Formula & Space group & Method & Remark & Formation enthalpy [eV atom⁻¹] \\
\hline
Ba6CaMg & I4/mmm & DFT (LDA) & doubtful: it includes the strain energy of another functional's geometry & 0.1 \\
PbSn$_{3}$Te$_{2}$Se$_{2}$ & Cmmm & DFT (r2SCAN) & - & -0.4 \\
Na$_{4}$AlGa$_{3}$P$_{4}$H$_{4}$ & Cm & DFT (r2SCAN) & - & -0.5 \\
Ti$_{3}$Pt$_{2}$NiGe$_{3}$ & Imm2 & DFT (LDA) & doubtful: it includes the strain energy of another functional's geometry & -0.8 \\
Bi$_{2}$MoO$_{6}$ & Aea2 & DFT (LDA) & doubtful: it includes the strain energy of another functional's geometry & -1.9 \\
Hf$_{3}$Pd$_{5}$ & P4/mmm & mBEEF & doubtful: it includes the strain energy of another functional's geometry & -0.9 \\
HfTa2Ge2 & P4/mbm & hybrid DFT (HSE06) & doubtful: it includes the strain energy of another functional's geometry & -0.5 \\
Be4Sn4P4BiSb3 & P1 & hybrid DFT (HSE06) & - & -0.1 \\
ordered PtS$_{0.75}$Se$_{1.25}$ & Cm & SevenNet-0 (machine-learned potential) & doubtful: it includes the strain energy of another functional's geometry & -0.3 \\
ZrCuAl & P$\bar{6}$2m & DFT (PBEsol) & - & -0.4 \\
Cu$_{4}$ZrS$_{4}$ & I$\bar{4}$2m & MS0 & doubtful: it includes the strain energy of another functional's geometry & -0.6 \\
Ti$_{7}$C$_{2}$N$_{5}$ & R$\bar{3}$m & hybrid DFT (HSE06) & - & -1.6 \\
ordered Hg$_{0.8}$Zn$_{0.2}$S & I$\bar{4}$m2 & DFT (LDA) & doubtful: it includes the strain energy of another functional's geometry & -0.4 \\
Zr$_{3}$Co$_{8}$In & P3m1 & DFT (PBEsol) & - & -0.3 \\
YFe4Si2 & P42/mnm & DFT (r2SCAN) & doubtful: it relaxed to a cell whose proportions differ from the given one's by over 8% & -0.4 \\
La$_{4}$Sn$_{2}$O & I4/mmm & rev-vdW-DF2 & doubtful: it includes the strain energy of another functional's geometry & -1.4 \\